Simulation summary

a-Ga<sub>2</sub>O<sub>3</sub>, O atom (bonded to 3 Ga; 2.80 Å from the defect) at an O vacancy holding one H (charge +1; as H on metal; the missing O was bonded to 3 Ga; nearest metals Ga at 1.9 Å, Ga at 2.2 Å, Ga at 2.3 Å, Ga at 3.3 Å and Ga at 3.7 Å) | DFT-r2SCAN (remark: not checked against measurements; a learned potential made the glass; without the cell's charged background, about 0.2 eV higher per unit of positive charge; with the core hole its sign may differ) | initial-state O 1s binding-energy shift (relative to its element's mean in the defect-free film): 1.27 eV | initial-state O 1s binding-energy shift (relative to the same atom without the defect): 0.37 eV